At the DFT-PBEsol level, V3Cr3Ge2 (Pmm2) (+1.5% shear strain between [010] and [001]) shows a density of states within about 0.2 eV of the Fermi level of 0.475 states/eV per atom, an energy relative to the unstrained cell of 1.036 meV/atom and a shear stress of 1.805 GPa. At the DFT (LDA) level, Ge1 La1 N2 O2 Y1 (P3m1) shows a hole mass (harmonic mean over directions) of 1.900 m_e. According to DFT-HSE06, Cd1 F3 Na1 (R3c) (+1% uniaxial strain along [11-20]) has a mean transverse strain of -0.368 %. At the DFT-PBEsol level, Ca2 Ge1 Mg1 N1 (P4/mmm) shows a lowest optical phonon at the zone centre (negative if imaginary) of 63.49 cm⁻¹. At the Hartree-Fock level, Cu2CdGeS2Te2 (Fmm2) (+1.5% uniaxial strain along [001], other dimensions held) shows a theoretical smallest direct gap of 6.764 eV. According to evGW0@r2SCAN, In2 Mg1 Se2 Te2 (C2) (-1.2% biaxial strain in the (001) plane) has a theoretical band gap of 2.28 eV. At the DFT-r2SCAN level, La3Y3P2As4 (C2) (+3% uniaxial strain along [010]) shows a longest distance from As to its first shell of neighbours of 3.092 Å and a mean transverse strain of -0.748 %. At the DFT-PBEsol level, Ni5PtAl2 (I4/mmm) shows a volume of 11.6 Å³/atom. According to HSE06@PBE, Al2 N4 Zn1 Zr1 (Pm) has a theoretical band gap of 3.73 eV. At the r2SCAN+rVV10 level, W3MoSe6Te2 (Pmm2) (+4.5% shear strain between [010] and [001]) shows a hole mass (harmonic mean over directions) of 1.006 m_e. At the r2SCAN+rVV10 level, Te8 Ti1 W1 Zr2 (C2/m) (-1.5% biaxial strain in the (100) plane) shows a volume of 27.8 Å³/atom. At the vdW-DF-C09 level, Cl5 La2 Na2 Sb1 (I4/mmm) (at 0.5 GPa) shows a volume of 31.8 Å³/atom.